Calculated properties

Within harmonic transition-state theory on r2SCAN+rVV10//rev-vdW-DF2, HCOOH* dissociation into CHOH* + O* on the Ir(111) surface at an acac coverage of 3.1 nm⁻² (1.61 nm² cell, acac: acetylacetonate) (remark: the same calculation in rev-vdW-DF2 missed its lab check on clean surfaces' barriers; the layer has a lower arrangement that the search missed; counts from the reactant's rearranged layer; the top may be too high, as its layer is in a higher form than the reactant's; the search may have missed a lower arrangement of the layer) is found to have a log10 of the reactive sticking coefficient at 300 °C, neglecting site blocking by the layer of -12.6.
the reaction SiH3N(CH3)2* → N(CH3)2* + SiH3* on Si-terminated CoSi2(111) precovered with 6.3 CH2CHCH2 per nm² (1.12 nm² cell) was studied in harmonic transition-state theory on RPBE//rev-vdW-DF2 (remark: the barrier may be too high, as the path starts above the reactants' lowest state; the surface itself rearranges; the layer rearranges into a higher form than its reference, and a lower one may exist; the search may have missed a lower arrangement of the layer; the barrier may be too low, as DFT didn't follow the whole path; a lower path may have been missed; may be too fast, as any rise to the separated fragments isn't counted), where its log10 of the reactive sticking coefficient at 300 °C, neglecting site blocking by the layer equals -86.8.
Within harmonic transition-state theory on optB88-vdW//rev-vdW-DF2, the reaction Ru(tmm)(CO)3* → Ru(tmm)(CO)2* + CO* on Al-terminated RuAl(100) precovered with 3.1 CH3CH(CH2)CH3 per nm² (1.61 nm² cell, tmm: trimethylenemethane) (remark: the same calculation in rev-vdW-DF2 missed its lab check on clean surfaces' barriers; any barrier to entering the layer is left out; may be too fast, as any rise to the separated fragments isn't counted) is found to have a log10 of the reactive sticking coefficient at 300 °C, neglecting site blocking by the layer of -0.5.
the SiHCl<sub>3</sub>* → SiCl<sub>3</sub>* + H* step on Si-terminated t-MoSi<sub>2</sub>(112) at a CO precoverage of 8.1 nm⁻² (1.24 nm² cell) was studied in harmonic transition-state theory on optB88-vdW//rev-vdW-DF2 (remark: the same calculation in rev-vdW-DF2 missed its lab check on clean surfaces' barriers; the layer has a lower arrangement that the search missed; the surface itself rearranges; counts from the reactant's rearranged layer; the top may be too high, as its layer is in a higher form than the reactant's; may include a further rebuilding of the surface; any barrier to entering the layer is left out; only an estimate, as no saddle converged; may be too fast, as any rise to the separated fragments isn't counted), where its log10 of the reactive sticking coefficient at 300 °C, neglecting site blocking by the layer equals -5.8.
Within harmonic transition-state theory on optB88-vdW//rev-vdW-DF2, the reaction Ru(C2H5)Cp(CO)2* → RuCp(CO)2* + C2H5* on Ru(0001) precovered with 3.1 C2H5 per nm² (1.59 nm² cell) (remark: the same calculation in rev-vdW-DF2 missed its lab check on clean surfaces' barriers; the barrier may be too high, as the path starts above the reactants' lowest state; any barrier to entering the layer is left out; may be too fast, as any rise to the separated fragments isn't counted) is found to have a log10 of the reactive sticking coefficient at 300 °C, neglecting site blocking by the layer of 0.0.
Within harmonic transition-state theory on RPBE//rev-vdW-DF2, the reaction Co(tmeda)Cl2* → CoCl2* + tmeda* on Co/Si-terminated CoSi(100) precovered with 14.1 Si per nm² (1.56 nm² cell, tmeda: tetramethylethylenediamine) (remark: the surface itself rearranges; a lower path, on which other bonds change too, may exist; only an estimate, as no saddle converged; may be too fast, as any rise to the separated fragments isn't counted; further bonds break past the saddle) is found to have a log10 of the reactive sticking coefficient at 300 °C of -9.4.
H loss from adsorbed CH<sub>3</sub>CH<sub>2</sub>OH to give CH<sub>2</sub>CH<sub>2</sub>OH* and H* on Rh(111) after preadsorption of 1.9 C5H5 per nm² (1.57 nm² cell) was studied in harmonic transition-state theory on optB88-vdW//rev-vdW-DF2 (remark: the same calculation in rev-vdW-DF2 missed its lab check on clean surfaces' barriers; any barrier to entering the layer is left out), where its log10 of the reactive sticking coefficient at 300 °C, neglecting site blocking by the layer equals -4.4.
SiH<sub>3</sub>CH<sub>3</sub>(ads) → SiH<sub>2</sub>CH<sub>3</sub>(ads) + H(ads) on Si-terminated NbSi<sub>2</sub>(10-12), N(CH<sub>3</sub>)<sub>2</sub>-precovered at 3.9 nm⁻² (1.53 nm² cell) was studied in harmonic transition-state theory on r2SCAN+rVV10//rev-vdW-DF2 (remark: the same calculation in rev-vdW-DF2 missed its lab check on clean surfaces' barriers; the layer rearranges into a higher form than its reference, and a lower one may exist; any barrier to entering the layer is left out), where its log10 of the reactive sticking coefficient at 300 °C, neglecting site blocking by the layer equals -2.6.
Within harmonic transition-state theory on RPBE//rev-vdW-DF2, the reaction MoO2I2* → MoOI2* + O* on Mo(110) precovered with 10.7 NH per nm² (1.12 nm² cell) (remark: the saddle has no imaginary mode on a rigid slab; the layer rearranges into a higher form than its reference, and a lower one may exist; may be too fast, as any rise to the separated fragments isn't counted) is found to have a log10 of the reactive sticking coefficient at 300 °C, neglecting site blocking by the layer of -4.1.
the reaction IrCl(CO)3* → Ir(CO)3* + Cl* on Al/Ir-terminated IrAl(110) precovered with 15.6 Ir per nm² (1.02 nm² cell) was studied in harmonic transition-state theory on RPBE//rev-vdW-DF2 (remark: may be too fast, as any rise to the separated fragments isn't counted), where its log10 of the reactive sticking coefficient at 300 °C equals 0.0.
Within harmonic transition-state theory on RPBE//rev-vdW-DF2, Ti(N(CH<sub>3</sub>)<sub>2</sub>)4* -> Ti(N(CH<sub>3</sub>)<sub>2</sub>)3* + N(CH<sub>3</sub>)<sub>2</sub>* on Si-terminated C54-TiSi<sub>2</sub>(111) with 5.5×10¹⁴ I cm⁻² preadsorbed (1.82 nm² cell) (remark: the barrier may be too high, as the path starts above the reactants' lowest state; the layer rearranges into a higher form than its reference, and a lower one may exist; any barrier to entering the layer is left out; may be too fast, as any rise to the separated fragments isn't counted) is found to have a log10 of the reactive sticking coefficient at 300 °C, neglecting site blocking by the layer of -25.7.
bond scission in Al(C<sub>2</sub>H<sub>5</sub>)<sub>3</sub>* to give Al(C<sub>2</sub>H<sub>5</sub>)<sub>2</sub>* and C<sub>2</sub>H<sub>5</sub>* on Al-terminated Al<sub>3</sub>Ta(110) with a pre-existing I adlayer of 5.0 atoms per nm² (1.4 nm² cell) was studied in harmonic transition-state theory on rev-vdW-DF2 (remark: this method missed its lab check on clean surfaces' barriers; the saddle has no imaginary mode on a rigid slab; any barrier to entering the layer is left out; may be too fast, as any rise to the separated fragments isn't counted), where its log10 of the reactive sticking coefficient at 300 °C, neglecting site blocking by the layer equals -2.1.
Within harmonic transition-state theory on RPBE//rev-vdW-DF2, the splitting of adsorbed SiH<sub>3</sub>N(CH<sub>3</sub>)<sub>2</sub> into adsorbed SiH<sub>2</sub>N(CH<sub>3</sub>)<sub>2</sub> and one hydrogen adatom on Si-terminated Mo<sub>3</sub>Si(110) with silicon predeposited at an areal density of 8.9 atoms/nm² (1.35 nm² cell) (remark: may be too fast, as any rise to the separated fragments isn't counted) is found to have a log10 of the reactive sticking coefficient at 300 °C of -11.1.
Within harmonic transition-state theory on optB88-vdW//rev-vdW-DF2, the reaction NiCp2* → Ni(Cp)* + (Cp)* on Ni/Si-terminated NiSi(111) precovered with 5.2 Cl per nm² (1.54 nm² cell) (remark: the same calculation in rev-vdW-DF2 missed its lab check on clean surfaces' barriers; the layer rearranges into a higher form than its reference, and a lower one may exist; the search may have missed a lower arrangement of the layer; any barrier to entering the layer is left out; DFT didn't follow the whole path; may be too fast, as any rise to the separated fragments isn't counted) is found to have a log10 of the reactive sticking coefficient at 300 °C, neglecting site blocking by the layer of -8.4.
Within harmonic transition-state theory on rev-vdW-DF2, SiH<sub>3</sub>Cl(ads) → SiH<sub>3</sub>(ads) + Cl(ads) on Si-terminated NiSi<sub>2</sub>(111), PF<sub>3</sub>-precovered at 1.7 nm⁻² (1.15 nm² cell) (remark: this method missed its lab check on clean surfaces' barriers; any barrier to entering the layer is left out; only an estimate, as no saddle converged) is found to have a log10 of the reactive sticking coefficient at 300 °C, neglecting site blocking by the layer of -4.6.
Within harmonic transition-state theory on rev-vdW-DF2, the reaction SiH3N(CH3)2* → N(CH3)2* + SiH3* on Si-terminated IrSi(011) (axes b < a < c) precovered with 2.5 CH2CHCH2 per nm² (1.57 nm² cell) (remark: this method missed its lab check on clean surfaces' barriers; the layer rearranges into a higher form than its reference, and a lower one may exist; the path may rise further; any barrier to entering the layer is left out; only an estimate, as no saddle converged; may be too fast, as any rise to the separated fragments isn't counted) is found to have a log10 of the reactive sticking coefficient at 300 °C, neglecting site blocking by the layer of -5.9.